Computed values

r²SCAN+rVV10 predicts that a shorted capacitor of monoclinic (P21/c) Hf0.5Zr0.5O2 (001) between N-ended TiN(111) electrodes (8 cation planes thick, ordered alloy, clamped to the polar phase's lattice, twofold axis a along the polar phase's long axis, rock-salt TiN strained to fit the film, abrupt single-domain model) (remark: not checked against measurements; an electrode reconstructed; an electrode reconstructed in the reference capacitor) has an E − E_polar for the same capacitor stack of 8 meV per formula unit and an areal interface-plus-field energy relative to the polar capacitor of 0.41 J/m2.
RPBE on rescaled r²SCAN geometries predicts that interstitial O in PtAl2 [Fm-3m] (under 1 bar of O2, if no compound forms) (remark: not checked against measurements; the lowest interstitial has a host atom off its site, which may take a high barrier to reach; in the undisturbed crystal it would dissolve less, bind to vacancies more strongly and perhaps move faster; beyond the dilute limit, so only a formal value) has a log10 of the oxygen solubility (atoms per host atom) at 100 °C of 19.9, a log10 of the oxygen solubility (atoms per host atom) at 400 °C of 9.6 and a log10 of the oxygen solubility (atoms per host atom) at 800 °C of 4.9.
r²SCAN on HSE06 geometries predicts that the Ge_Zr-V_O complex in monoclinic ZrO2 [P21/c] (charge +1, spin 1/2, on the O site with 3 Zr at a mean 2.09 Å, about C1 symmetry, nucleus: O with 3 Zr at 2.10 to 2.20 Å, 2.45 Å from the atom with the most spin) (remark: this charge is never the stable one; the sign means little, as η is near 1) has a ¹⁷O quadrupole coupling constant of 0.30 MHz.
DFT-PBEsol gives the band of the antisymmetric Al-O stretch of OH bonded to three Al (7 modes per cell) on chlorinated α-Al2O3(0001), with 5.1 terminal Cl and 5.1 bridging OH per nm² (simulation cell of 1.4 nm²) (remark: not checked against measurements) an absolute IR intensity A per cell (E-field perpendicular to the surface) of 34 km/mol.
PBEsol on r²SCAN geometries gives the Hf primary knock-on atom (PKA) in HfO2 (monoclinic P2_1/c baddeleyite structure with a < b < c and β = 99°, CN = 7 (O), 192-atom cell, 0 K, knock-on direction [-1 -0.09 0.02], 47° off aiming at a bonded neighbour, line of flight 0.8 Å from the O atom 3.5 Å in front, one MD trajectory after a 51.4 eV recoil) (remark: not checked against measurements) an E_stored (relaxed defect configuration) of 11.30 eV.
r²SCAN+rVV10 gives wurtzite GaN co-doped with Mg (16.7% of cation sites) and Hf (16.7% of cation sites) ((0001) film, 0% biaxial strain, one Ga32Mg8Hf8N48 SQS) (remark: not checked against measurements) an a lattice parameter of 3.278 Å and a lattice parameter c of 5.208 Å.
PBEsol on HSE06 geometries predicts that the N_O-Na_Mg complex in MgO (spin-1/2 center with charge +1, near-Cs symmetry) (remark: this charge is never the stable one) has a N↑ − N↓ summed over all Mg atoms of 0.05 electrons, a N↑ − N↓ summed over all N atoms of 0.65 electrons, a N↑ − N↓ summed over all Na atoms of 0.00 electrons and a N↑ − N↓ summed over all O atoms of 0.30 electrons.
DD-PBE0 on HSE06 geometries predicts that substitutional vanadium in diamond (C) (charge 0, spin 1/2, about D2d symmetry, nucleus: C with 4 C at 1.54 to 1.56 Å, 2.96 Å from the atom with the most spin, mean of 8 alike) has an A_iso(¹³C) of 0.30 MHz, an anisotropic ¹³C HFC A_aniso (A∥ = A_iso + 2A_aniso) of 0.80 MHz and a net unpaired spin inside the atomic Voronoi polyhedron of 0.001 electrons.
r²SCAN on r²SCAN+rVV10 geometries gives the reaction Si-O + H2S → Si-SH + H-O of one molecule with one Si-O bond in amorphous HfSiO4 (at one 1.63 Å bond picked for a low transition state, with the attacked Si bonded to 4 O, and the leaving O to 1 Si and 1 Hf at an angle of 121° to the bond) (remark: not checked against measurements; a learned potential made the glass; other bonds change too; the search is unsure in glasses with a metal) an insertion energy of the intact molecule from the gas phase to a site beside the bond in the empty glass of -0.23 eV.
RPBE predicts that Cl diffusion along the coincidence interface of Ir(111) with N-terminated wurtzite AlN(000-1) (matched at 4:3 surface cells, rotated by 30°, AlN strained by 1% and 1%) (remark: the same calculation in r2SCAN missed its lab check; an idealized interface) has a Cl interstitial/interstitialcy migration energy, [-101] direction of 1.37 eV and a Cl interstitial/interstitialcy migration energy, [1-21] direction of 1.37 eV.
DFT-r2SCAN predicts that AlN [F-43m] (in shear on (111) along [11-2], other stresses relaxed) has an E_strain at shear strain γ = 42% of 262.5 meV atom⁻¹.
TASK on r²SCAN+rVV10 geometries predicts that ferroelectric t-PbZr0.5Ti0.5O3(001) (P4mm) between (001)-oriented palladium plates with no voltage across them (17 cation planes, PbO-terminated, ordered alloy, fcc Pd strained to the film, single domain) (remark: not checked against measurements; an interface reacted) has an Ez in the film (+z along the out-of-plane polarization) of 0.7 MV/cm.